transition-state theory on rev-vdW-DF2//r2SCAN+rVV10 (no better than guessing on published processes) run on pair of bare Mo(110) and, as its reference, amorphous Ta2O5 with 4.7 OH/nm², initial uptake of MoO2Br2 with no inhibitor, precursor pressure of 10 Pa (remark: this method missed its lab check on sticking probabilities; first steps on ideal surfaces, not a film's selectivity; one patch of a glass that a learned potential made; the limits are for a further step that takes 1 s or no time; the slab has a lower form; this approach missed its lab check on selectivity; uptake on Mo(110) may be too high) finished: lower bound on the base-10 logarithm of the uptake rate on Mo(110) relative to Ta2O5 at 550 °C = 0.0, upper limit of log10(R_Mo(110)/R_Ta2O5) for uptake at 550 °C = 1.0
HSE06 ΔSCF on r2SCAN+rVV10 geometries run on gaseous bis(tert-butylimido)bis(dimethylamido)tungsten (W(NtBu)2(NMe2)2), C atom (bonded to 3 H and N; one of 4 alike), free molecule (remark: its lab check passed, but lacked some of these elements) finished: C 1s core ionization energy (vacuum-level reference, calibrated using one measured peak) = 290.88 eV, EB(C 1s) − EB(C 1s of C bonded to 4 H in gas-phase CH4) = 0.04 eV
rev-vdW-DF2//r2SCAN+rVV10 run on otherwise H-covered Si(001)-(2×1) with SB steps (rebonded), reaction H2S(g) → SH* + H* (dissociative adsorption) at two neighbouring rebonded atoms at a step's foot (bare Si and bare Si), periodic surface cell, 4.73 nm² (remark: r2SCAN+rVV10 missed its lab check on barriers; a lower path may exist; the saddle may be that of another motion) finished: ΔE‡ (from the adsorbed state) = 0.02 eV, saddle-point energy relative to the separated reactants = -0.72 eV, backward reaction barrier = 2.10 eV
DLPNO-CCSD(T)/CBS//B3LYP-D4 plus ωB97M-V/SMD solvation run on reaction H2O2 + Si(OH)(GeH3)3 → H2O + Si(OH)(GeH3)2(OGeH3) in aqueous solution, undissociated species, c = 1 mol/L, pure H2O as implicit solvent only (remark: checked against only a few measurements) finished: Gibbs free energy of reaction at 25 °C = -451.6 kJ mol⁻¹
r2SCAN+rVV10 run on 7.6 HCl/nm² adsorbed on hydroxylated monoclinic HfO2(001) with an initial bridging-OH coverage of 7.6 nm⁻², removal of one surface atom as HfCl4(g), 1.05 nm^2 surface supercell (remark: not checked against measurements; an upper bound) finished: energy required for removal at the least strongly held site found, any ligands being taken from the surface = 4.17 eV
ωB97M-V//ωB97X-D3(BJ) run on the gas-phase ion-pair formation e⁻ + Si(SiCl3)Cl2 → Si(SiCl3)Cl⁺ + Cl⁻ + e⁻ (remark: not checked against measurements) finished: thermochemical reaction threshold ΔE(0 K) = 8.24 eV
r2SCAN ΔSCF on r2SCAN+rVV10 geometries run on bare Mo(110), surface Mo atom (bonded to 10 Mo, and to Ga of the adsorbate; 0.1 Å above the adsorbate-free surface's top heavy atom; one of 3 alike) beside reacted GaCl3 (split into Ga (on Mo) and 3 × Cl (on Mo)), coverage 0.89 per nm² (remark: its lab check passed, but had no case like this; other products may be lower) finished: binding energy Eb of the molybdenum 3d5/2 level with respect to the Fermi energy after calibration to one experimental line = 227.71 eV, Mo 3d5/2 chemical shift referenced to the substrate's own Mo 3d5/2 line = -0.18 eV, initial-state part of BE(Mo 3d5/2) − BE(substrate Mo 3d5/2) = -0.05 eV, final-state term of ΔEB(Mo 3d5/2) relative to the substrate peak = -0.13 eV
r2SCAN+rVV10 run on a free-standing (0001) film of 2 cation layers cut from wurtzite (P63mc) ZnO, 2×2 cell, with 2 × (OH⁻ added on the positive face and H⁺ added on the negative face) per 36 Å² cell (remark: not checked against measurements) finished: average Bader charge on the cations of cation plane 1, counting from the surface with positive polarization charge = 1.29 e, average Bader charge on the cations of cation plane 2, counting from the surface with positive polarization charge = 1.27 e
r2SCAN-D4//ωB97X-D3(BJ) run on gas-phase dissociative ionization e⁻ + LiMe → Li + CH3⁺ + 2 e⁻ (remark: not checked against measurements) finished: thermochemical reaction threshold ΔE(0 K) = 11.92 eV
r2SCAN+rVV10 run on Y_Al at the 180° domain wall parallel to (10-10) in hexagonal wurtzite AlN, IDB* (zigzag), biaxial (0001) strain of +4%, defect charge state 0, areal density on the wall 1/(94 Å²), wall motion with no bowing or kinks allowed (remark: not checked against measurements) finished: Ea for the wall step through the defect, easier direction = 1.978 eV, activation energy for the domain wall to step through the defect (harder direction) = 2.202 eV, Ea for domain-wall motion past the defect (overall, easy direction) = 2.202 eV, overall energy barrier for the domain wall to pass the defect, harder direction = 2.211 eV, clean-wall barrier for an equal wall area = 2.007 eV
HSE06 run on 4H-CSi, F(C) center, 4H polytype, charge 0, spin 1/2, on the quasi-cubic site of C, about Cs symmetry, nucleus: Si with 4 C at 1.88 to 1.89 Å, 2.87 Å from the atom with the most spin, mean of 2 alike (remark: the isotropic part lacks core polarization) finished: isotropic hyperfine interaction with the ²⁹Si nucleus = -19.6 MHz, anisotropic HF interaction constant b for ²⁹Si (defined by A∥ = a + 2b) = -0.79 MHz
r2SCAN on r2SCAN+rVV10 geometries run on bare RuAl(110), Cl atom (bonded to Si) of intact adsorbed SiHCl3, coverage 1.00 per nm² (remark: at best metastable, as a reacted form is lower; the hole is probably overscreened in this small cell; a charge-transfer final state, so the main line may lie higher) finished: Q_Bader of Cl (final state, incl. core-hole charge) = -0.10 e, extra electrons in the adsorbate's Bader volumes with the core hole relative to the ground state (overestimate of charge transfer) = 0.67
r²SCAN run on amorphous indium gallium zinc oxide (In:Ga:Zn = 3:2:1 in atomic ratio) with interstitial oxygen, at a site where it rests at charge 0 as a peroxide ion, with O bonded to Ga at 1.89 Å, Ga at 2.06 Å, and O bonded to Ga at 2.08 Å, In at 2.15 Å, In at 2.34 Å, Fermi level at the conduction band minimum, against ½O2 (remark: a learned potential made the glass; not checked against measurements, and a related check on crystals missed; a single hole may be bound too weakly; one site in one model) finished: E_f (q = -1) = 0.26 eV
r2SCAN on HSE06 geometries run on beta-N4Si3, Ti(i) center, charge +1, spin 3/2, about S6 symmetry, nucleus: Ti with 6 N at 2.43 Å, part of the defect and with the most spin (remark: not checked against measurements) finished: CQ(⁴⁷Ti) = 19.7 MHz
rev-vdW-DF2 run on Cl in place of one Si atom 4.5 Å below the Si-terminated hexagonal MoSi2(10-11) surface finished: h_Cl above the clean-surface top atomic plane = -4.37 Å, deviation of the chlorine atom from the regular lattice position = 0.29 Å, shortest d(Cl–Mo) = 2.43 Å, shortest d(Cl–Si) = 2.63 Å, partial charge on Cl from Bader analysis = -0.67 e, max. host atom displacement = 0.42 Å
ωB97M-V//ωB97X-D3(BJ) run on gas-phase reaction ZrCl4⁻ → ZrCl3⁻ + Cl (remark: not checked against measurements; a ground state's spin is unsure) finished: D(0 K) = 5.13 eV
r2SCAN+rVV10 run on single Ir atom on S-deficient freestanding monolayer 1T-TiS2, one S atom removed from the top surface, as-landed position, atom supplied from below (remark: the spin state depends on the k-mesh) finished: atomic moment of iridium by Hirshfeld analysis = 0.00 μB, total spin moment of the cell = 0 μB
r2SCAN+rVV10 run on pseudomorphic Cu film on Ti(0001), film thickness of 3 monolayers (remark: the slab's magnetism may be an artefact) finished: electron work function = 4.54 eV, shortest interfacial bond length to substrate Ti = 2.66 Å, unsigned Hirshfeld spin moment per atom in the outermost layer = 0.00 μB, top-layer d-band centroid relative to the Fermi energy = -2.16 eV
HSE06-D3(BJ)//r2SCAN+rVV10 run on 2×1-reconstructed clean Ge(001), reaction BH3(g) → BH2* + H* (dissociative adsorption; BH2 goes to the Ge atom and H to the Sn atom) at neighbouring atoms of two dimers in one row (bare Ge and bare Sn), periodic surface cell, 2.56 nm² (remark: r2SCAN+rVV10 missed its lab check on barriers; a higher saddle may lie on the way) finished: ΔE‡ (from the adsorbed state) = 1.11 eV, saddle-point energy relative to the separated reactants = -0.34 eV, backward reaction barrier = 0.37 eV
transition-state theory on optB88-vdW//r2SCAN+rVV10 run on bare C54-TiSi2(001), HfCl4 adsorbed on a full inhibitor layer of acetic acid (bound by AcOH → C2H3O2* + H*; 3.2 per nm²), 1.57 nm² cell (remark: not checked against measurements; the slab has a lower form; with estimated vibrations) finished: Ea(molecular desorption, 250 °C) in the Arrhenius rate law = 1.59 eV, log10 of the rate constant for non-dissociative desorption in s⁻¹ at 150 °C = -1.4, log10 of the rate constant for non-dissociative desorption in s⁻¹ at 250 °C = 2.3, log10 of the rate constant for non-dissociative desorption in s⁻¹ at 350 °C = 4.7
transition-state theory on rev-vdW-DF2//r2SCAN+rVV10 run on a-Al2O3 with a surface OH coverage of 7.2 per nm², reaction O-H* + Si(nPr)Cl3 → O-Si(nPr)Cl2* + HCl (Si(nPr)Cl3 = trichloro(propyl)silane), cell footprint 1.11 nm², gas pressure set to 10 Pa (remark: this method missed its lab check on sticking probabilities; includes a surface proton's move; one patch of a glass that a learned potential made; other bonds change too; the slab has a lower form) finished: log10 of the net turnover frequency in s⁻¹ at 150 °C, neglecting competing reactions = 3.7, log10 of the net turnover frequency in s⁻¹ at 250 °C, neglecting competing reactions = 2.7, log10 of the net turnover frequency in s⁻¹ at 350 °C, neglecting competing reactions = 1.9, log10 of the net turnover frequency in s⁻¹ at 450 °C, neglecting competing reactions = 1.4
LAK on r2SCAN geometries run on amorphous In-Ga-Zn oxide (In:Ga:Zn = 4:1:1), O atom (neighbours In at 2.03 Å (which has 4 O), In at 2.14 Å (4 O), In at 2.17 Å (6 O); 2.0 Å from the defect) at an O vacancy (charge +2; the missing O was bonded to 4 In; nearest metals In at 2.2 Å, In at 2.2 Å, In at 2.7 Å, In at 3.4 Å and In at 3.7 Å) (remark: such values missed their lab check; a learned potential made the glass; includes a lasting rearrangement of the glass) finished: ¹⁷O quadrupole coupling C_Q (eQV_zz/h) = 5.90 MHz, EFG asymmetry parameter η = 0.09
PBEsol + Landauer transport run on Os2Al3-type Ru2Al3(110)–O–Os2Al3-type Ru2Al3(110) junction with 8 O atoms per nm², from bottom to top, no twist between close-packed directions (remark: the same calculation in r2SCAN missed its lab check on sharp joins of pure metals; an idealized interface; its magnetic state is unsure; a lower structure may exist) finished: resistance–area product (RA) = 6.06 fΩ m², mean probability of electron backscattering at the interface = 75.9 %, area-normalized Landauer conductance = 0.1253 ×10¹⁵ S/m²
r2SCAN+rVV10 run on Si DB backed by three Si atoms near the Si(001)/SiO2 interface, interface model 3, 0.8 Å into the Si from interface 2, total charge 0, reaction: Si• + H2 → Si-H + H (remark: one path at one site in one model; the end was held apart, and is no minimum; the same calculation in HSE06 missed its lab check) finished: energy of the reaction-path end point relative to the neutral dangling bond and H2 at infinite separation = 1.23 eV